First-principles data

Li$_2$TaSbO$_6$ [P$\bar{1}$]
functional: DD-r2SCANH with spin-orbit coupling
smallest vertical gap relative to the band gap E$_g$, both from DD-r2SCANH: 0.13 eV

Tl$_2$GeCl$_4$ [Aea2]
functional: DD-r2SCANH with spin-orbit coupling
smallest vertical gap relative to the band gap E$_g$, both from DD-r2SCANH: 0.23 eV

HfSnS$_3$ [Cmc2$_1$]
functional: DD-r2SCANH with spin-orbit coupling
smallest vertical gap relative to the band gap E$_g$, both from DD-r2SCANH: 0.07 eV

Na3LiTi2O6 [C2/c]
functional: DD-r2SCANH
smallest vertical gap relative to the band gap E$_g$, both from DD-r2SCANH: 0.13 eV

antiperovskite Mg3AsN [Pm-3m]
functional: DD-r2SCANH with spin-orbit coupling
smallest vertical gap relative to the band gap E$_g$, both from DD-r2SCANH: 0.00 eV

chalcopyrite CuBS$_2$
functional: DD-r2SCANH with spin-orbit coupling
smallest vertical gap relative to the band gap E$_g$, both from DD-r2SCANH: 0.00 eV

Rb$_2$(NO$_2$)I [Cm]
functional: DD-r2SCANH with spin-orbit coupling
smallest vertical gap relative to the band gap E$_g$, both from DD-r2SCANH: 0.10 eV

CdZn(SCN)$_4$ [I$\bar{4}$]
functional: DD-r2SCANH with spin-orbit coupling
smallest vertical gap relative to the band gap E$_g$, both from DD-r2SCANH: 0.17 eV

NaSnCl$_3$ [Pna2$_1$]
functional: DD-r2SCANH with spin-orbit coupling
smallest vertical gap relative to the band gap E$_g$, both from DD-r2SCANH: 0.00 eV

BaSr3H4I4 [P4mm]
functional: DD-r2SCANH with spin-orbit coupling
smallest vertical gap relative to the band gap E$_g$, both from DD-r2SCANH: 0.00 eV

Tl$_3$AsSe$_3$ [R3m]
functional: DD-r2SCANH with spin-orbit coupling
smallest vertical gap relative to the band gap E$_g$, both from DD-r2SCANH: 0.00 eV

RuAsP [Pmn21]
functional: DD-r2SCANH with spin-orbit coupling
smallest vertical gap relative to the band gap E$_g$, both from DD-r2SCANH: 0.52 eV

CsNbB2O6 [Cm]
functional: DD-r2SCANH with spin-orbit coupling
smallest vertical gap relative to the band gap E$_g$, both from DD-r2SCANH: 0.51 eV

Na$_2$AgSbS$_3$ [P2$_1$/m]
functional: DD-r2SCANH with spin-orbit coupling
smallest vertical gap relative to the band gap E$_g$, both from DD-r2SCANH: 0.14 eV

Sr(SCN)2 [C2/m]
functional: DD-r2SCANH with spin-orbit coupling
smallest vertical gap relative to the band gap E$_g$, both from DD-r2SCANH: 0.11 eV

BiPaO$_4$ [I4$_1$/amd]
functional: DD-r2SCANH with spin-orbit coupling
smallest vertical gap relative to the band gap E$_g$, both from DD-r2SCANH: 0.13 eV